Calculated properties

Crystal	Symmetry	System	Functional	Remark	Result
WSi$_{2}$	I4/mmm	vacancy-assisted Sn migration, occupying the Si lattice site, associated with a missing Si atom	r2SCAN meta-GGA	this method missed its lab check; may not be converged with the cell's size	activation energy of diffusion at a fixed vacancy concentration 0.36 eV
V_O defect in the interface region of Si$_{4}$O$_{5}$N$_{2}$ on Si(001)	-	a-Si$_{4}$O$_{5}$N$_{2}$ side, 4.7 Å from interface 1, site with 2 Si nearest neighbors	HSE06 hybrid DFT	one site in one model; the defect moves or rebonds away from this site	total spin magnetic moment (q = +2) 0.00 μB; minimum Si–Si distance across the vacancy (q = +2) 4.60 Å